Q: What does SevenNet-l3i5+D3(BJ) (machine-learned potential) give for Ca₂PbBr₆ (C2/m, no. 12)?
A: The Hill-averaged shear modulus G_H is 7.14 GPa, the E_Hill is 18.84 GPa and the Hill-averaged Poisson ratio is 0.319.

Q: What does PBEsol+D4 give for AuInTe₂ (Pccm, no. 49) (remark: doubtful: it relaxed to a cell whose proportions differ from the given one's by over 8%)?
A: The Hill-averaged shear modulus G_H is 13.28 GPa, the E_Hill is 34.16 GPa and the Hill-averaged Poisson ratio is 0.286.

Q: What does PET-OMat-S (machine-learned potential) give for NbMo (Fd-3m)?
A: The Hill-averaged shear modulus G_H is 60.86 GPa, the E_Hill is 166.6 GPa, the elastic constant C11 is 332.0 GPa, the elastic constant C12 is 151.2 GPa, the elastic constant C44 is 46.47 GPa and the Hill-averaged Poisson ratio is 0.369.

Q: What does PET-OMat-S (machine-learned potential) give for BaSr₂Pd₂Cd₂ (C2/c, no. 15)?
A: The Hill-averaged shear modulus G_H is 12.98 GPa, the E_Hill is 34.28 GPa, the max. Γ phonon freq. (computed cell) is 157.0 cm-1, the mixing energy relative to Ba₃Pd₂Cd₂ and Sr₃Pd₂Cd₂ in the Immm structure is 8.037 meV per atom, the Hill-averaged Poisson ratio is 0.320 and the longitudinal sound velocity v_l (polycrystalline) is 2.931 km s⁻¹.

Q: What does HSE06 give for Mg₂TeS (Cmmm, no. 65)?
A: The Hill-averaged shear modulus G_H is 12.69 GPa, the E_Hill is 34.61 GPa, the Hill-averaged Poisson ratio is 0.363 and the longitudinal sound velocity v_l (polycrystalline) is 4.446 km s⁻¹.

Q: What does PET-OMat-S (machine-learned potential) give for BaCaNi4Ge2 (P-6m2)?
A: The Hill-averaged shear modulus G_H is 30.94 GPa, the E_Hill is 80.66 GPa, the elastic constant C11 is 170.8 GPa, the elastic constant C12 is 76.36 GPa, the elastic constant C13 is 19.38 GPa and the elastic constant C33 is 93.74 GPa.

Task: estimate the PET-OMat-S (machine-learned potential) result for Sr2Pd3P3 (Immm).
Answer: Hill-averaged shear modulus G_H 42.26 GPa, E_Hill 109.5 GPa and Hill-averaged Poisson ratio 0.296

Q: What does MACE-MPA-0 (machine-learned potential) give for Ni₂SnAs (Pmmn, no. 59)?
A: The Hill-averaged shear modulus G_H is 49.57 GPa, the E_Hill is 130.4 GPa, the Hill-averaged Poisson ratio is 0.316, the longitudinal sound velocity v_l (polycrystalline) is 4.756 km s⁻¹, the v_t (polycrystal) is 2.468 km s⁻¹ and the Debye temperature from elastic constants is 327.3 K.

Task: estimate the PET-MAD-S 1.6 (machine-learned potential) result for NaSnF₂Br (P2₁/m, no. 11).
Answer: Hill-averaged shear modulus G_H 9.61 GPa, E_Hill 25.64 GPa, Hill-averaged Poisson ratio 0.334, longitudinal sound velocity v_l (polycrystalline) 3.043 km s⁻¹, v_t (polycrystal) 1.520 km s⁻¹ and Debye temperature from elastic constants 184.8 K

Q: What does HSE06 give for LaY₃O₆ (Cm, no. 8)?
A: The Hill-averaged shear modulus G_H is 39.97 GPa, the E_Hill is 107.7 GPa, the mixing energy relative to La₂O₃ and Y₂O₃ in the P3̄m1 structure is 18.86 meV per atom, the Hill-averaged Poisson ratio is 0.347, the longitudinal sound velocity v_l (polycrystalline) is 5.405 km s⁻¹ and the v_t (polycrystal) is 2.613 km s⁻¹.

Q: What does EAM (force field) give for ZrTa₂Fe₃ (P4/mmm, no. 123)?
A: The Hill-averaged shear modulus G_H is 51.21 GPa, the E_Hill is 138.2 GPa, the elastic constant C11 is 195.4 GPa, the elastic constant C12 is 145.3 GPa, the elastic constant C13 is 137.4 GPa and the elastic constant C33 is 160.7 GPa.

Task: estimate the PET-OMAD-S (machine-learned potential) result for LuLi₄Ag (P6/mmm, no. 191).
Answer: Hill-averaged shear modulus G_H 8.91 GPa, E_Hill 24.27 GPa, max. Γ phonon freq. (computed cell) 380.7 cm-1 and Hill-averaged Poisson ratio 0.363

Q: What does PET-MAD-S 1.6 (machine-learned potential) give for Na₂Li₂Ta₃NbTe₈ (Cm, no. 8)?
A: The Hill-averaged shear modulus G_H is 32.11 GPa, the E_Hill is 79.37 GPa, the max. Γ phonon freq. (computed cell) is 258.1 cm-1, the mixing energy relative to NaLiNb₂Te₄ and NaLiTa₂Te₄ in the P3̄m1 structure is 0.799 meV per atom, the Hill-averaged Poisson ratio is 0.236 and the longitudinal sound velocity v_l (polycrystalline) is 3.546 km s⁻¹.

Task: estimate the r²SCAN result for Y₂S₂Te (Immm, no. 71).
Answer: Hill-averaged shear modulus G_H 24.93 GPa, E_Hill 64.31 GPa, Hill-averaged Poisson ratio 0.290, longitudinal sound velocity v_l (polycrystalline) 4.559 km s⁻¹, v_t (polycrystal) 2.479 km s⁻¹ and Debye temperature from elastic constants 264.2 K

Q: What does PET-OMat-S (machine-learned potential) give for SrAuZn₃ (I4mm, no. 107)?
A: The Hill-averaged shear modulus G_H is 16.57 GPa, the E_Hill is 45.15 GPa, the elastic constant C11 is 73.02 GPa, the elastic constant C12 is 41.01 GPa, the elastic constant C13 is 46.68 GPa and the elastic constant C33 is 79.48 GPa.

Q: What does PET-OMat-S (machine-learned potential) give for SrZn₂InGa (I4mm, no. 107)?
A: The Hill-averaged shear modulus G_H is 19.30 GPa, the E_Hill is 50.74 GPa, the elastic constant C11 is 84.20 GPa, the elastic constant C12 is 13.49 GPa, the elastic constant C13 is 37.27 GPa and the elastic constant C33 is 66.68 GPa.

Q: What does HSE06 give for Nb₂Ru (Fmmm, no. 69)?
A: The Hill-averaged shear modulus G_H is 66.21 GPa, the E_Hill is 181.8 GPa, the Hill-averaged Poisson ratio is 0.373, the longitudinal sound velocity v_l (polycrystalline) is 5.797 km s⁻¹, the v_t (polycrystal) is 2.609 km s⁻¹ and the Debye temperature from elastic constants is 345.4 K.

Q: What does MACE-MPA-0 (machine-learned potential) give for RuPtO₄ (P2₁/c, no. 14)?
A: The Hill-averaged shear modulus G_H is 59.83 GPa, the E_Hill is 163.0 GPa, the Hill-averaged Poisson ratio is 0.362, the longitudinal sound velocity v_l (polycrystalline) is 5.564 km s⁻¹, the v_t (polycrystal) is 2.587 km s⁻¹ and the Debye temperature from elastic constants is 388.3 K.

Q: What does MACE-MPA-0 (machine-learned potential) give for YCuP (I4₁md, no. 109)?
A: The Hill-averaged shear modulus G_H is 63.69 GPa, the E_Hill is 159.4 GPa, the elastic constant C11 is 175.9 GPa, the elastic constant C12 is 59.13 GPa, the elastic constant C13 is 69.47 GPa and the elastic constant C33 is 221.8 GPa.

Task: estimate the SevenNet-0 (machine-learned potential) result for Ta₅W₄Ru (P4/mmm, no. 123).
Answer: Hill-averaged shear modulus G_H 41.50 GPa, E_Hill 118.0 GPa, elastic constant C11 303.7 GPa, elastic constant C12 226.5 GPa, elastic constant C13 227.6 GPa and elastic constant C33 291.8 GPa

Task: estimate the PET-OMat-S+D3(BJ) (machine-learned potential) result for Al₁₀As₈BiP (P4̄, no. 81).
Answer: Hill-averaged shear modulus G_H 38.92 GPa, E_Hill 98.64 GPa, max. Γ phonon freq. (computed cell) 402.2 cm-1, mixing energy relative to Al₅As₄Bi and Al₅As₄P in the I4̄ structure 9.123 meV per atom, Hill-averaged Poisson ratio 0.267 and longitudinal sound velocity v_l (polycrystalline) 5.566 km s⁻¹

Task: estimate the MEAM (force field) result for Ca₅Mg (P4/mmm, no. 123).
Answer: Hill-averaged shear modulus G_H 9.95 GPa, E_Hill 25.78 GPa, elastic constant C11 36.16 GPa, elastic constant C12 12.01 GPa, elastic constant C13 16.02 GPa and elastic constant C33 28.44 GPa

Task: estimate the Stillinger-Weber (force field) result for Zn₇S₃TeSe₃ (Cm, no. 8).
Answer: Hill-averaged shear modulus G_H 32.62 GPa, E_Hill 86.32 GPa, max. Γ phonon freq. (computed cell) 448.7 cm-1, mixing energy relative to Zn₇S₃Te₄ and Zn₇S₃Se₄ in the Imm2 structure 8.404 meV per atom, Hill-averaged Poisson ratio 0.323 and longitudinal sound velocity v_l (polycrystalline) 5.072 km s⁻¹

Task: estimate the MACE-MPA-0 (machine-learned potential) result for Fe₂Rh₃Cu (P3̄m1, no. 164).
Answer: Hill-averaged shear modulus G_H 63.04 GPa, E_Hill 170.5 GPa, elastic constant C11 313.5 GPa, elastic constant C12 146.5 GPa, elastic constant C13 115.8 GPa and elastic constant C33 347.9 GPa